Computed values

| formula | symmetry | method | result |
|---|---|---|---|
| Hf2Fe3Co | R-3m | DFT (r2SCAN) | average Bader volume of Hf 14.3 Å^3; average Bader volume of Fe 14.2 Å^3; average Bader volume of Co 14.8 Å^3 |
| Ba2AgO2F | R-3m | DFT (r2SCAN) | ab-plane hole mass 5.3 m₀; m*h,∥c 18 m₀ |
| Cs3Tl3CaCl8 | R-3m | r2SCAN+SOC | spin splitting of the valence band 0.00 meV; VB spin-splitting coefficient α 0.00 eV Å; conduction-band spin splitting 0.00 meV; spin-splitting coefficient αCB 0.00 eV Å |
| SnBi | C2/m | r2SCAN+rVV10 | theoretical bandgap 0.00 eV |
| VRh3Pt2 | Cmmm | DFT (r2SCAN) | DOS at EF 0.83 per eV per atom |
| MnIrAsO6 | P-31c | r2SCAN+U | μ_0M_s 0.36 T; spin polarization of the density of states at the Fermi level 100 % |
| RbURuO6 | Imma | DFT (r2SCAN) | electron effective mass along the c axis 2.7 m₀; conduction-band effective mass along a 3.4 m₀; electron effective mass along b 4.3 m₀ |
| Y2ScSe3 | Immm | DFT (r2SCAN) | visible light transmittance of a 10 nm film 75 %; hyperbolic bandwidth 0.00 eV; ⟨ε2^inter⟩ (800–2500 nm) 4.0 |
| Lu(OH)2Cl | P2_1/m | r2SCAN+rVV10 | effective mass of electrons 1.00 m₀ |
| C4H17B11 | P2_1/m | r2SCAN+rVV10 | Pugh's ratio B/G 1.99; longitudinal sound velocity vL 3.90 km s⁻¹; S-wave velocity VS 2.14 km s⁻¹; average sound velocity 2.38 km s⁻¹; Debye temperature 348 K; minimum lattice thermal conductivity κ_min 1.1 W/(m K) |
| UReB3 | P6_3/mmc | DFT (r2SCAN) | shear modulus 195 GPa; Young's modulus 465 GPa; ν 0.19; mass per unit volume 13.4 g/cc; inverse volume compressibility 250 GPa; universal elastic anisotropy index 0.04 |
| GdCrI6 | C2 | r2SCAN+U+rVV10 | effective mass of electrons 2.20 m₀ |
| La2NiPtC | P4/mmm | DFT (r2SCAN) | real part of the dielectric constant at a wavelength of 633 nm 1.9; Im(ε) at 633 nm 14 |
| Ca2Ir2In3Ge | Cm | DFT (r2SCAN) | ΔEf -0.57 eV/atom |
| PdAuGa | P-62m | DFT (r2SCAN) | bulk resistivity times mean free path along the axis where the product is largest 17.6 ×10⁻¹⁶ Ω m² |
| Tutton salt Rb2Cu(SO4)2·6H2O | - | hybrid DFT (HSE06) | theoretical Eg^dir 4.54 eV |